Formula & Space group & Functional & Cell volume per atom [Å^3/atom] \\
\hline
UNiCu$_4$ intermetallic & #216 & MACE-MPA-0 (machine-learned potential) & 14.3 \\